Computed values

r2SCAN gives CuPd₆Ni (space group C2/m, #12) a mean net atomic charge of Ni from Bader analysis of 0.42 e, a mean net atomic charge of Pd from Bader analysis of -0.12 e and a mean net atomic charge of Cu from Bader analysis of 0.29 e.
r2SCAN predicts that AgBa₆P (space group P3̄1c, #163) has a mean net atomic charge of Ba from Bader analysis of 0.72 e, a mean net atomic charge of Ag from Bader analysis of -1.92 e and a mean net atomic charge of P from Bader analysis of -2.04 e.
r2SCAN+rVV10 gives PuURb₂Se₄ (space group P2/m, #10) a mean net atomic charge of Rb from Bader analysis of 0.79 e, a mean net atomic charge of U from Bader analysis of 1.87 e, a mean net atomic charge of Pu from Bader analysis of 1.69 e and a mean net atomic charge of Se from Bader analysis of -1.28 e.
r2SCAN+rVV10 predicts that NpAuKS₃ (space group Cmcm, #63) has a mean net atomic charge of K from Bader analysis of 0.83 e, a mean net atomic charge of Au from Bader analysis of -0.02 e, a mean net atomic charge of Np from Bader analysis of 2.00 e and a mean net atomic charge of S from Bader analysis of -0.94 e.